## KRhF6 (R-3m, no. 166), (11-20) slab, 11.3 Å thick film
PBEsol results
electronic density of states near the Fermi level (within about 0.2 eV): 0.900 states/eV per atom
spin polarisation of the electronic states near the Fermi level: -100 %
largest local spin magnetic moment μ_spin: 0.941 μB

## MgNi2O4 (Cmcm, no. 63), substitutional tin impurity at the nickel site, site fraction 1/12
PBEsol+DMFT results
long-time d-shell moment in the paramagnet (maximum over sites): 1.507 μB
max. d-shell μ_inst: 1.697 μB

## BaCaZn2Ge2 (P-3m1, no. 164), (11-20) slab, 6.5 Å thick film
PET-OMAD-S (machine-learned potential) results
surface energy: 0.89 J/m^2

## Ti2ZnAl (P4/mmm)
PET-OMat-S (machine-learned potential) results
atomic volume: 15.8 Å³ per atom

## Sc3RhAu2 (P4/mmm, no. 123), (1 1 0) slab, 9.3 Å thick film
HSE12s+SOC results
remark: doubtful
electronic density of states near the Fermi level (within about 0.2 eV): 0.521 states/eV per atom

## ScTiIrNi (F-43m, no. 216), (1 1 0) slab, 4.4 Å thick film
LDA results
electronic density of states near the Fermi level (within about 0.2 eV): 0.978 states/eV per atom

## Bi2Sb4Se3Te6 (P3m1), neutral Te vacancy (site 1 of 6), 45-atom cell
HISS results
calculated widest DOS gap near the Fermi level E_F: 0.305 eV
calculated energy gap between occupied and unoccupied states: 0.305 eV

## MnHgTe2 (R-3m)
PBEsol results
a-axis lattice constant: 3.800 angstrom
cell length c: 23.65 angstrom
crystallographic density D_x: 8.600 g/cc
mean nearest-neighbor separation: 2.819 angstrom
minimum distance between any two atoms: 2.670 angstrom

## Sr6MgAg, slab cut parallel to the (100) plane, ~9 Å thick ({110} of the parent tetragonal lattice), outermost Mg replaced by Zn
PBEsol results
mean nearest-neighbor separation: 3.493 angstrom
thickness t measured between outermost atomic centres: 5.867 angstrom
minimum distance d_min from a substitution site to any atom in the rest of the slab: 3.195 angstrom

## Li10CuAgO8 (C2/m, no. 12)
PBEsol+U+D3(BJ) results
electron band mass: 1.11 m0

## Y4AuCu2Zn (R-3m), Cd substituting for Au, 1 in 4
r²SCAN results
substitution energy E_sub: 1.30 eV

## NaFeH3 (P63/mmc), (11-20) surface, 5.0 Å film
r²SCAN results
WF: 2.82 eV

## Ca3Y3P3Te2S (Cm, no. 8)
LDA results
E_form: -1.72 eV/atom

## Ti2SiAs3 (P-4m2, no. 115), substitutional tantalum impurity at the titanium site, site fraction 1/8
r²SCAN results
electronic density of states near the Fermi level (within about 0.4 eV): 0.310 states/eV per atom

## Ta3Cr, slab cut parallel to the (110) plane, ≈9 Å thick, Cr → W substitution at the outermost Cr sites
r²SCAN results
electronic density of states near the Fermi level (within about 0.2 eV): 0.938 states/eV per atom

## KCNS (Pbcm, no. 57), (0 1 0) slab, 9.9 Å thick film
PBEsol results
surface energy: 0.18 J/m^2